Task: estimate the transition-state theory with Eckart tunneling on ωB97M-V//ωB97X-D3(BJ) result for the gas-phase abstraction Cu(P(CH3)3)(acac) + CH3 → Cu(P(CH2)(CH3)2)(acac) + CH4 (acac: acetylacetonate) (remark: not checked against measurements).
Answer: log10 of the reaction probability per collision (100 °C, high-pressure limit) -9.9, log10 of the reaction probability per collision (200 °C, high-pressure limit) -9.0, log10 of the reaction probability per collision (300 °C, high-pressure limit) -8.3 and log10 of the reaction probability per collision (400 °C, high-pressure limit) -7.7

Q: What does transition-state theory on r²SCAN+rVV10 with PBEsol's prefactor give for an isolated Ni adatom at the A step of stepped Ru(0001) (square microfacet) (remark: this method missed its lab check on barriers; the slab's magnetism may be an artefact; the prefactor is assumed, and may be tenfold off)?
A: The rate per path of descending the step by exchange (25 °C) is 0.52 s⁻¹, the rate per path of descending the step by exchange (100 °C) is 200 s⁻¹, the rate per path of descending the step by exchange (250 °C) is 170000 s⁻¹ and the rate per path of descending the step by exchange (400 °C) is 7.3e+06 s⁻¹.

Task: estimate the r²SCAN+rVV10 result for the band of the Si-H stretch of SiH bonded to three Si (4 modes per cell) beside the reacting site before the step GaCl3(g) → GaCl2* + Cl* (at two bonded surface atoms (bare Si and bare Si)) on otherwise H-covered Si(110) (1.3 nm² cell).
Answer: harmonic wavenumber of the band's lowest mode 2138 cm-1 and harmonic wavenumber of the band's highest mode 2156 cm-1

Q: What does ωB97X-D3(BJ) give for the gas-phase reaction CoCp(CO)2 + Si(OCH3)(OSiH3)3 → Co(CH3O)(CO)2 + Si(OSiH3)3(cyclo[CHCHCHCHCH]) (second reactant: a molecular model of a methoxy group; surface modeled: silica)?
A: The Co-C distance (reacting bond in the first reactant) is 2.06 Å, the Co-C Mayer bond order (reacting bond in the first reactant) is 2.08, the Hirshfeld charge on the Co in the first reactant is 0.00 e, the Si-O distance (reacting bond in the second reactant) is 1.62 Å, the Si-O Mayer bond order (reacting bond in the second reactant) is 1.24 and the Hirshfeld charge on the Si at the reaction site in the second reactant is 0.6 e.

Task: estimate the PBEsol result for an individual manganese atom adsorbed on the (111) surface of platinum under an equibiaxial compressive strain of 1.5% (remark: not checked against measurements).
Answer: hopping diffusion barrier in the easiest direction 0.151 eV

Q: What does HSE06 give for Ca on Ga's site next to Fe on Ga's site in beta-Ga2O3 (C2/m) (charge +1, spin 3/2, on the Ga site with 6 O at a mean 2.00 Å and the Ga site with 6 O at a mean 2.00 Å, about C1 symmetry, nucleus: O with 1 Fe at 1.91 Å, 2 Ga at 1.91 to 2.08 Å and 1 Ca at 2.35 Å, 1.91 Å from the atom with the most spin) (remark: the ground state is unsure)?
A: The isotropic ¹⁷O hyperfine coupling a is -4.27 MHz, the axial ¹⁷O hyperfine coupling b (A∥ = a + 2b) is 4.39 MHz, the quadrupole coupling eQVzz/h of ¹⁷O is -6.48 MHz, the field-gradient asymmetry η is 0.80, the net spin on the atom (in its Voronoi cell) is 0.005 electrons and the net s spin on the atom (in its PAW sphere) is 0.001 electrons.

Q: What does r2SCAN give for wurtzite Al₀.₇₅Sc₀.₂₅N with 2.08% Hf on the cation sublattice and 2.08% C on the anion sublattice (zero stress, one Al₃₅Sc₁₂HfCN₄₇ SQS supercell, coherent switching path through the planar layered-hexagonal structure) (remark: the same calculation in r2SCAN+rVV10 missed its lab check; real films switch at far lower fields)?
A: The intrinsic coercive field from the path's steepest slope (forward) is 16.4 MV/cm and the intrinsic coercive field from the path's steepest slope (backward) is 16.9 MV/cm.

Task: estimate the r²SCAN on r²SCAN+rVV10 geometries result for a surface Zr atom (bonded to 6 O; 0.9 Å below the adsorbate-free surface's top heavy atom) beside reacted acetylacetone (enol) (split into C5H7O2 (on Zr) and H (on O)) on bare monoclinic ZrO2(001) (coverage 0.93 per nm²) (remark: the surface is metastable, as it has a lower form; other products may be lower).
Answer: Bader charge of Zr (ground state) 2.64 e and Bader charge of Zr (with the core hole, counting its charge) 2.69 e

Q: What does RPBE give for B interface diffusion at the Rh(111) ∥ β-Si₃N₄(0001) CSL interface (coincidence-site match of 25:3 surface cells, θ = 30°, Si₃N₄ strain 2%, 2%) (remark: the same calculation in r2SCAN missed its lab check; an idealized interface)?
A: The activation energy including any defect formation (along [-101]) is 1.34 eV, the activation energy including any defect formation (along [1-21]) is 1.34 eV, the activation energy in the easiest direction minus the bulk's is -0.71 eV and the activation energy in the easiest direction minus the bulk's, plus the segregation energy is -1.51 eV.

Task: estimate the HSE06 result for an O vacancy near the interface of HfO2/SiO2 on Si(001) (model 2) (3.7 Å from the second SiO₂/HfO₂ interface, numbered 3, into amorphous HfO₂, 3 Hf bonded) (remark: one site in one model; a lower structure may be missing; this method missed its lab check).
Answer: effective correlation energy U (charge +1) -0.07 eV

Q: What does r²SCAN+rVV10 give for Hf₀.₂₅Zr₀.₇₅O₂:Ti (Pca2₁, Ti on 3.12% of cation sites) (stress-free boundary conditions, one quasirandom Zr₂₄Hf₇TiO₆₄ simulation cell, whole-cell polarization switching that swaps polar and spacer layers) (remark: not checked against measurements)?
A: The energy of the reversed state relative to the start, with the dopants left in place is 0.9 meV per formula unit and the spontaneous polarization (half the charge switched along c) is 53.3 μC/cm².

Q: What does PBEsol + Landauer transport give for Mg at the Σ5 (001) twist grain boundary in fcc Rh (substituting for Rh, 2.77 solute atoms per nm²) (remark: the same calculation in r2SCAN missed its lab check on pure metals' clean boundaries; may not be converged)?
A: The specific resistance added to the clean boundary's is 0.128 fΩ m², the specific resistance is 0.549 fΩ m², the mean electron reflection probability is 56.5 % and the Landauer conductance per area is 1.028 ×10¹⁵ S/m².

Task: estimate the r2SCAN result for the point defect Si_Al in theta-aluminum oxide (C2/m, no. 12) (4-fold O-coordinated Al site, mean distance 1.77 Å, total magnetic moment 1 μB for q = 0 and 0 μB for q = -1) (remark: one charge is never the lowest (negative U); this method missed its lab check).
Answer: transition level above valence band (0/-1) 5.39 eV and transition level below conduction band (0/-1) 0.18 eV

Q: What does r2SCAN give for vacancy-compensated Zn-doped Pca2₁ ZrO₂, Zn on 3.12% of cation sites and vacancies on 1.56% of O sites (biaxially strained (+2%) (111) film, single Zr₃₁ZnO₆₃ SQS, coherent polarization reversal by exchange of the polar and nonpolar spacer layers) (remark: the same calculation in r2SCAN+rVV10 missed its lab check; real films switch at far lower fields)?
A: The intrinsic coercive field from the path's steepest slope (forward) is 5.5 MV/cm and the intrinsic coercive field from the path's steepest slope (backward) is 4.6 MV/cm.

Task: estimate the TASK on r²SCAN+rVV10 geometries result for tetragonal (P4mm) BaTiO₃(001) sandwiched between short-circuited Al(001) electrodes (17 cation planes thick, ending in BaO, fcc Al strained to fit the film, started as one domain, polarity named as it started) (remark: not checked against measurements; the film split into two opposed domains, so its polarization and field are only means; an electrode reconstructed; sensitive to spin; carriers spilled into the film in r2SCAN+rVV10, so barriers and fields reflect a pinned band edge, not the interface; rough, as the potential in the film isn't linear).
Answer: out-of-plane electric field in the film (negative if it opposes the polarization) -0.1 MV/cm

Task: estimate the transition-state theory on HSE06-D3(BJ)//r²SCAN+rVV10 with a ωB97M-V cluster correction result for the etch step (*Ge)2GeCl2 → the surface without it + GeCl2(g) (GeCl2 leaving; once the site has reacted with 1 HCl) on H-terminated Ge(100)-(2×1) (one H per dimer atom) (periodic slab with a lateral area of 1.28 nm²) (remark: r2SCAN+rVV10 missed its lab check on barriers; the products lie above the transition state; the saddle may be that of another motion).
Answer: log10 of the rate constant of crossing the barrier in s⁻¹ (25 °C) -23.3, log10 of the rate constant of crossing the barrier in s⁻¹ (250 °C) -6.9 and log10 of the rate constant of crossing the barrier in s⁻¹ (600 °C) 1.8

Q: What does r²SCAN+rVV10 give for the reaction Nb-O + HF → Nb-F + H-O of one molecule with one Nb-O bond in amorphous phase of Nb₂O₅ (at one typical 1.83 Å bond of the attacked NbO5 unit, leaving O shared by 2 Nb with a bond angle of 136°, molecule adjacent prior to reaction) (remark: a learned potential made the glass)?
A: The Bader charge of the attacked Nb is 2.83 e, the Bader charge of the leaving O is -1.10 e, the Bader charge of the molecule's F is -0.80 e and the Bader charge of the transferred H is 0.75 e.

Task: estimate the HSE06 on r²SCAN geometries result for an O atom (bonded to 4 In; 3.58 Å from the defect) at interstitial H (charge -1; as a hydroxyl; nearest metals Zn at 2.4 Å, Zn at 2.4 Å, Zn at 2.5 Å, In at 2.5 Å and In at 3.1 Å) in a-In-Zn-O (cation ratio In:Zn = 5:1) (remark: such values missed their lab check; a learned potential made the glass; metals trap two of the electrons, and in HSE06 such forms are almost never as stable as charge +1; includes a lasting rearrangement of the glass).
Answer: quadrupole coupling C_Q of ¹⁷O -2.55 MHz

Q: What does r²SCAN on r²SCAN+rVV10 geometries give for a B atom (in B2H5; bonded to 3 H and B, and to N of the surface; B-B 1.85 Å, B-surface N 1.59 Å) of reacted B2H6 (split into B2H5 (on N and Si) and H (on Si)) on clean (0001) surface of β-Si₃N₄ (areal coverage of 0.67 per square nanometer) (remark: the surface is metastable, as it has a lower form; other products may be lower)?
A: The Bader charge of B (ground state) is 1.86 e, the Bader charge of B (with the core hole, counting its charge) is 0.17 e and the adsorbate's gain of Bader electrons with the core hole (which overstates the charge transfer) is 0.65.

Task: estimate the HSE06 result for C_O with added H near the a-HfO₂/a-In₃GaZn₂O₈ interface (2.5 Å into the a-In₃GaZn₂O₈ from interface 1) (remark: one site in one model).
Answer: net spin moment (charge state -1) 0.00 μB

Task: estimate the r²SCAN+rVV10 result for polar orthorhombic (Pca21) ZrO2 with Sc on 6.25% of the cation sites and Cl on 3.12% of the anion sites (stress-free, one quasi-random Zr30Sc2O62Cl2 cell, uniform polarization reversal through the tetragonal structure) (remark: not checked against measurements).
Answer: switching barrier 64.2 meV per formula unit, energy of the reversed state relative to the start, with the dopants left in place 19.8 meV per formula unit and spontaneous polarization (half the charge switched along c) 51.3 μC/cm²

Q: What does harmonic transition-state theory on RPBE//rev-vdW-DF2 give for the reaction Mo(PhEt)2* + O* → Mo(cyclo[C(CHCH3)CHCHCHCHCH])(PhEt)* + OH* on Mo(321) precovered with 7.8 O per nm² (1.67 nm² cell, PhEt: ethylbenzene) (remark: a pose with a barely broken bond is lower; an adsorbate's ring lies on the surface, and has nearly left its metal; an adsorbed state may be short-lived; the layer rearranges into a higher form than its reference, and a lower one may exist; the barrier may be far too high, as the path may not begin at the reactant's lowest pose; only an estimate, as no saddle converged; may be too fast, as any rise to the separated fragments isn't counted)?
A: The log10 of the forward rate constant in s⁻¹ (200 °C, per site at unit coverages) is -7.9, the log10 of the forward rate constant in s⁻¹ (300 °C, per site at unit coverages) is -4.3 and the log10 of the forward rate constant in s⁻¹ (400 °C, per site at unit coverages) is -1.8.

Task: estimate the r²SCAN ΔSCF on HSE06 geometries result for an O atom (bonded to 2 Si at 1.59 to 1.60 Å with an angle of 155°; 2.5 Å from the defect's centre; 2.1 Å into the amorphous SiO2 from the interface) at interstitial H (charge -1; 4.1 Å into the amorphous SiO2 from the interface) in a stack of m-HfO₂(001) on a-SiO₂ (remark: atoms' shifts narrowly missed their lab check; one small model of the interface; includes this model's interface dipole).
Answer: core-level O 1s binding-energy shift (relative to the mean line inside the monoclinic HfO2 without the defect) 1.05 eV

Q: What does RPBE give for an adsorbed Pt monomer at a type-B step (triangular microfacet) on Ir(111)?
A: The energy at the step's foot relative to the terrace is -0.716 eV.